Computed values

## SiC (space group P63mc), interstitial Na atom at the (4,4) 4SSF on (0001), 4H polytype, Zhdanov numbers counted towards the Si face, charge +1
r2SCAN (VASP) results
remark: not checked against measurements; uncertain by about 0.01 eV from the potential step across the fault
energy of segregation from the guest's lower-energy side of the polar fault to its preferred site within or next to the fault (negative when bound): 0.125 eV

## Re (space group P63/mmc), Te on Re's site at the I2 stacking fault on (0001)
RPBE on r2SCAN geometries results
remark: not checked against measurements; the reference site may not be converged
segregation energy at the site closest to the fault plane (negative = bound): 0.033 eV
segregation energy at the lowest-energy site near the fault (negative = bound): -0.097 eV

## Ag (space group Fm-3m), Bi_Ag at the ISF on the (111) plane
RPBE on rescaled r2SCAN geometries (VASP) results
remark: not checked against measurements
segregation energy at the site closest to the fault plane (negative = bound): -0.030 eV

## GaSb (space group F-43m), Fe_Ga at the (111) CTB, a rotation twin, charge 0
HSE06 on r2SCAN geometries results
remark: not checked against measurements; the cell has little or no gap
segregation energy at the site closest to the fault plane (negative = bound): -0.017 eV

## MoSi2 (space group I4/mmm), Ta substituting for Mo at the (110) stacking fault, with a shift of 1/4[1-11]
RPBE on r2SCAN geometries results
remark: not checked against measurements
segregation energy at the site closest to the fault plane (negative = bound): 0.021 eV
segregation energy at the lowest-energy site near the fault (negative = bound): -0.065 eV

## W (space group Im-3m), Ti on W's site at the top of the slip by 1/2[11-1] on (112)
r²SCAN results
remark: not checked against measurements
segregation energy at the site closest to the fault plane (negative = bound): 0.050 eV

## AlN (space group P63mc), Sb replacing Al at the I_2 fault, (0001) plane,, charge 0
PBEsol on r2SCAN geometries results
remark: not checked against measurements; a lower structure may be missing
segregation energy at the site closest to the fault plane (negative = bound): -0.403 eV

## BN (space group F-43m), Sb_N at the (111) CTB, a rotation twin, charge 0
r²SCAN results
remark: not checked against measurements
segregation energy at the site closest to the fault plane (negative = bound): -0.305 eV
change in fault energy per 1% of sites, estimated for a dilute random solid solution: -2.8 mJ/m²